{"formula": "glassy Sb22Se78", "xc": "r²SCAN+rVV10", "remark": "a learned potential made the glass; this method failed its lab check; its conductivities tend to be low", "harmonic (Allen-Feldman) thermal conductivity at 600 K [W/(m·K)]": 0.142}
{"formula": "amorphous In82Zn12W6 oxide", "xc": "r²SCAN+rVV10", "remark": "a learned potential made the glass; this method failed its lab check; its conductivities tend to be low", "harmonic (Allen-Feldman) thermal conductivity at 100 K [W/(m·K)]": 0.432, "harmonic (Allen-Feldman) thermal conductivity at 150 K [W/(m·K)]": 0.562, "harmonic (Allen-Feldman) thermal conductivity at 200 K [W/(m·K)]": 0.650, "harmonic (Allen-Feldman) thermal conductivity at 250 K [W/(m·K)]": 0.711, "harmonic (Allen-Feldman) thermal conductivity at 400 K [W/(m·K)]": 0.802, "harmonic (Allen-Feldman) thermal conductivity at 500 K [W/(m·K)]": 0.829}